First-principles data

clean copper (111) surface, ordered monolayer of the carboxylic acid C12H25NO2 (R-COOH → RCOO* + ½ H2, R = 11-aminoundecyl), coverage 4.55 molecules nm⁻², 1 per surface cell by r2SCAN+rVV10 on rev-vdW-DF2 geometries (remark: not checked against measurements) -> SAM formation energy per molecule vs the unfunctionalized surface and gas-phase precursor (negative if exothermic) -1.80 eV, φ (uncoated substrate) 4.94 eV